Computed values

V12RuSi3 (space group Pmmm) was studied in r²SCAN, where its L* value equals 83, its CIELAB red-green coordinate a* equals 0.00, its b* coordinate in CIELAB colour space equals 3 and its C* (CIELAB color) equals 3.
Ba2Au6ZnSn (space group C2/m) was studied in r²SCAN, where its number of electrons in occupied 5s states per Sn atom equals 1.6, its Sn 5s-band center vs. E_F (occupied states) equals -7.77 eV, its number of electrons in occupied 5p states per Sn atom equals 3.3 and its Sn 5p-band center vs. E_F (occupied states) equals -3.26 eV.
LaPd2Au10 (space group Fmmm) was studied in r²SCAN, where its DOS at E_F with SOC equals 0.34 per eV per atom.
Within r2SCAN+rVV10, Ag2HfI8 (space group C2/m) is found to have a main component V_zz of the EFG tensor at Ag of 11.3 ×10²¹ V/m², an asymmetry parameter of the electric field gradient at Ag of 0.20, a main component V_zz of the EFG tensor at Hf of -8.51 ×10²¹ V/m², an asymmetry parameter of the electric field gradient at Hf of 0.70, a Hf quadrupolar coupling constant C_Q (absolute value) of 693 MHz and a maximum hafnium nuclear quadrupole resonance (NQR) frequency of 141 MHz.
Ta2Mn3Ru (space group P63/mmc) was studied in r²SCAN, where its free-carrier plasma frequency equals 1.95 eV, its r.m.s. Fermi speed equals 1.70 ×10⁵ m/s, its electrical resistivity times electron MFP equals 23.8 ×10⁻¹⁶ Ω m², its minimum plasma energy ħω_p equals 1.81 eV, its ħω_p (max) equals 2.19 eV and its product of bulk resistivity and mean free path (ρ_0λ) along the optimal axis equals 19.2 ×10⁻¹⁶ Ω m².
Within r2SCAN+rVV10, C3H3AgN2O3S (space group P21/c) is found to have a shear modulus of 10.9 GPa, a modulus of elasticity in tension of 29.7 GPa, a negative ratio of transverse to axial strain of 0.36, a crystallographic density D_x of 3.08 g cm⁻³, a modulus of hydrostatic compression of 24.9 GPa and a universal anisotropy of 7.9.
BiAlO3 (space group Pcca) was studied in r²SCAN, where its m_e*[001] equals 0.39 mₑ, its electron effective mass along b equals 0.40 mₑ and its m_e* along a equals 0.42 mₑ.
GdIrH3 (space group Cmcm) was studied in r²SCAN, where its J_s equals 1.58 T and its P(E_F) equals 11 %.